Crystal  Symmetry  Case  Theory  Remark  Result
cyclo[CH₂CH₂CH₂CH₂CH₂CH₂CH₂CH₂] adsorbed on Al/Cu-terminated η2-CuAl(001) (axes b < c < a)  -  -  optB88-vdW//rev-vdW-DF2  the same calculation in rev-vdW-DF2 missed its lab check  adsorption energy (negative if bound) -0.71 eV; formation energy (against CH4(g) and H2(g)) 4.75 eV
O-deficient, K-doped monoclinic Hf₀.₅Zr₀.₅O₂ (P21/c), 6.25% of cation sites holding K and 4.69% of O sites empty for charge neutrality  -  fully relaxed Hf₁₅Zr₁₅K₂O₆₁ supercell, one special quasi-random structure  r²SCAN+rVV10  -  monoclinic angle 98.6 degrees; volume per cation site 34.98 Å³
a-TiO₂  -  reaction Ti-O + HCl → Ti-Cl + H-O of one molecule with one Ti-O bond, lowest value found among bonds of this type  PBE0-D3(BJ) on r²SCAN+rVV10 geometries  the same calculation in r2SCAN+rVV10 missed its lab check on reaction energies; a learned potential made the glass; the search is unsure in glasses with a metal; the attacked bond doesn't fully break  reaction energy (from the free gas and the empty glass, negative if favourable) -0.60 eV
monoclinic ZrO2  P21/c  Hf on Zr's site next to Mg on Zr's site, charge -1, spin 1/2, about C1 symmetry, nucleus: Hf with 7 O at 2.05 to 2.23 Å, part of the defect, 2.23 Å from the atom with the most spin  HSE06 hybrid DFT  this charge is never the stable one  net spin on the atom (in its Voronoi cell) -0.012 electrons; net p spin on the atom (in its PAW sphere) -0.001 electrons; net d spin on the atom (in its PAW sphere) -0.012 electrons
bilayer of PtSSe (S-Pt-Se from the bottom) on PtSSe (Se-Pt-S from the bottom) sliding from AcB CaB to AcB AbC stacking  -  sites labeled bottom to top, uppercase for anions and lowercase for cations  DFT-LDA  not checked against measurements  lattice constant (fixed at the lone layer's) 3.596 Å; change in the electrostatic potential step (vacuum above minus below) 256.6 mV; switchable 2D polarization (half the magnitude of the change in the vertical dipole per area) 1.136 pC/m; sliding barrier 33.68 meV per unit cell; sliding barrier per area 3.007 meV/Å²; peak interlayer shear stress 736 MPa
adsorbate-free m-HfO₂(1̄11)  -  etch step F2(g) → F (on 1 Hf) + F (on 2 Hf), with the surface's O-Hf and O-O formed, and Hf-O parted (F2 breaking its F-F bond), 1.31 nm² slab cell  ωB97M-V//r²SCAN+rVV10  not checked against measurements; other bonds change too  reaction energy (from the separated reactants to the product) -3.43 eV
InAl7N8  Cm  interstitial O, an ordered alloy  HSE06 hybrid DFT  a lower state may be missing; this method missed its lab check on levels  relaxation energy (electron capture at charge +1) 1.20 eV; mean phonon energy (electron capture at charge +1) 80 meV; lower bound on the Huang Rhys factor (electron capture at charge +1) 15.0; classical barrier to nonradiative capture (electron capture at charge +1) 1.12 eV
amorphous In-Ga oxide (In:Ga = 3:1)  -  O atom (neighbours Ga at 1.86 Å (which has 5 O), In at 2.02 Å (4 O), In at 2.20 Å (6 O)), defect-free, quenched sample 7, 1 eV broadening, energy scale calibrated to ZnO's measured peak  r²SCAN with half a core hole  not checked against measurements; a learned potential made the glass  peak cross-section of the O K-edge absorption (1st of 3 peaks) 0.76 Mb; peak cross-section of the O K-edge absorption (2nd of 3 peaks) 0.81 Mb; peak cross-section of the O K-edge absorption (3rd of 3 peaks) 1.01 Mb